DFT results

Compound  Space group  Functional  Remark  Result
(0 1 0)-oriented CuFeLiS4Sn surface  #7  r²SCAN  -  surface energy 0.42 J/m²
GeHP  #160  r2SCAN+rVV10, harmonic  relaxed again to a c axis 7% longer than its try's  lowest optical phonon at Γ (negative if imaginary) by r2SCAN 369 cm⁻¹; highest phonon at Γ without the LO shift by r2SCAN 2070 cm⁻¹; lowest phonon among the waves that double the cell (negative if imaginary) by r2SCAN 27 cm⁻¹; most imaginary phonon (negative, or 0 if there is none) by r2SCAN 0 cm⁻¹; top of the phonon spectrum by r2SCAN 2084 cm⁻¹; mean phonon frequency by r2SCAN 514 cm⁻¹